crystal & space group & case & method & result \\
\hline
FeNbSe4 & No. 10 & - & rev-vdW-DF2 & formation energy -0.53 eV per atom \\
ZrTi2MoN4 & R3m & at 1.5 GPa & SCAN & density of states within about 0.2 eV of the Fermi level 0.442 states/eV per atom \\